Task: estimate the LAK on r²SCAN geometries result for a Zn atom (neighbours O at 1.93, 1.99 and 2.00 Å; H at 1.70 Å; nearest metal Zn at 2.80 Å; 1.7 Å from the defect) at an O vacancy holding one H (charge 0; as H on metal; the missing O was bonded to 1 Ga and 2 Zn; nearest metals Zn at 1.6 Å, Ga at 1.9 Å, Zn at 1.9 Å, Ga at 3.3 Å and Ga at 3.4 Å) in a-Ga-Zn-O (cation ratio Ga:Zn = 1:1) (remark: not checked against measurements; a learned potential made the glass; the isotropic part lacks core polarization; this form is never the stable one in HSE06).
Answer: isotropic part of the ⁶⁷Zn hyperfine interaction 45.9 MHz, zinc-67 principal hyperfine parameter A of smallest magnitude 42.6 MHz, intermediate-magnitude principal component of the zinc-67 hyperfine interaction 43.2 MHz and largest-magnitude ⁶⁷Zn A-tensor principal component 52.0 MHz

Task: estimate the HSE06 on r²SCAN geometries result for a Zn atom (neighbours O at 1.96, 1.97 and 2.10 Å; nearest metal In at 2.96 Å; 5.23 Å from the defect) at an O vacancy holding one H (charge 0; as H on metal; the missing O was bonded to 2 In and 2 Zn; nearest metals In at 2.0 Å, Zn at 2.1 Å, Zn at 2.3 Å, In at 2.6 Å and Zn at 2.7 Å) in a-In-Zn-O (cation ratio In:Zn = 1:3) (remark: not checked against measurements; a learned potential made the glass; it may ionize in a larger cell; the isotropic part lacks core polarization; this form is never the stable one in HSE06).
Answer: isotropic part of the ⁶⁷Zn hyperfine interaction 228 MHz, zinc-67 principal hyperfine parameter A of smallest magnitude 220 MHz, intermediate-magnitude principal component of the zinc-67 hyperfine interaction 223 MHz and largest-magnitude ⁶⁷Zn A-tensor principal component 243 MHz